Within r²SCAN, an O atom (bonded to 2 In and 2 Zn; 2.07 Å from the defect) at interstitial H (charge -1; as a hydroxyl; nearest metals Ga at 2.4 Å, Ga at 2.6 Å, Zn at 2.9 Å, In at 2.9 Å and Zn at 3.0 Å) in amorphous InGaZnO4 (remark: such values missed their lab check; a learned potential made the glass; it may ionize in a larger cell; metals trap two of the electrons, and in HSE06 such forms are almost never as stable as charge +1; includes a lasting rearrangement of the glass) is found to have an electric quadrupole coupling constant C_Q of the O-17 nucleus of 2.21 MHz and an electric-field-gradient (EFG) asymmetry η of 0.52.
Within r²SCAN, an O atom (bonded to 1 In and 3 Zn; 3.12 Å from the defect) at an O vacancy (charge 0; the missing O was bonded to 1 In and 3 Zn; nearest metals In at 1.7 Å, Zn at 1.8 Å, Zn at 1.9 Å, Zn at 2.3 Å and Zn at 3.4 Å) in a-InZnO (In:Zn = 1:3) (remark: such values missed their lab check; a learned potential made the glass; the sign means little, as η is near 1) is found to have an electric quadrupole coupling constant C_Q of the O-17 nucleus of 1.56 MHz and an electric-field-gradient (EFG) asymmetry η of 0.91.
Within LAK on r2SCAN geometries, an O atom (bonded to 3 In; 2.90 Å from the defect) at an O vacancy (charge +2; the missing O was bonded to 3 In; nearest metals In at 2.3 Å, In at 2.5 Å, In at 3.0 Å, In at 3.2 Å and In at 3.5 Å) in amorphous InGaZnO_x (In/Ga/Zn molar ratio 10/1/1) (remark: such values missed their lab check; a learned potential made the glass; the sign means little, as η is near 1) is found to have an electric quadrupole coupling constant C_Q of the O-17 nucleus of 4.32 MHz.